DFT results

YHf5N6 (C2/m, #12), (010) slab, thickness t = 4.8 Å | vdW-DF-cx | E_vac − EF: 3.37 eV
MoN (molybdenum mononitride) (P6_3/mmc, #194), Ta_{Mo} defect (site 2 of 2), 1 in every 16 substituted | DFT-PBEsol | mean density of states in a window of roughly ±0.4 eV centred on EF: 0.382 states/eV per atom
Ag2Ga2Se3Po (C2) | B1WC | calculated largest gap near EF: 0.894 eV | calculated gap between the highest occupied and lowest unoccupied levels: 0.894 eV
Ca2ZnO3 (Immm), (010) surface, 14.0 Å film | DFT-PBEsol | ionization potential: 4.30 eV
Pd8Si2S (C2/m, #12) | DFT-HSE06 | calculated energy gap: 0.00 eV
BaMg2AuZn (I4mm, #107), (100) slab, thickness t = 4.5 Å | DFT-PBEsol | E_vac − EF: 2.77 eV
ZrInSb2 (Amm2, #38) | DFT-r2SCAN | cell length a: 4.324 Å | lattice constant b: 4.033 Å | c: 11.52 Å | theoretical density: 7.432 g/cm3 | average nearest-neighbour interatomic distance: 2.919 Å | minimum interatomic distance: 2.826 Å
Cs2MnCl6 (Fm-3m, #225), (110) slab, thickness t = 10.7 Å | SevenNet-0 (machine-learned potential) | surface energy per unit area: 0.10 J/m^2
La6In2N (Fm-3m), C substituting for N, 1 in 4 | SCAN+rVV10 | mean density of states in a window of roughly ±0.4 eV centred on EF: 0.904 states/eV per atom
Fe3Pt2Ni5 (P4/mmm, #123) | DFT-PBEsol | heat of formation: -0.04 eV atom⁻¹
Ni2InSn2, film, in (100) orientation,, approximately 9 Å in thickness, {100}-oriented with respect to the parent tetragonal axes | DFT-PBEsol | cell length a: 4.436 Å | lattice constant b: 9.156 Å | average nearest-neighbour interatomic distance: 2.590 Å | geometric thickness (center to center of the outermost atoms): 6.967 Å
TiV4W (F-43m, #216), Hf_{V} defect, 1 in every 16 substituted | DFT-r2SCAN | substitutional energy: 1.43 eV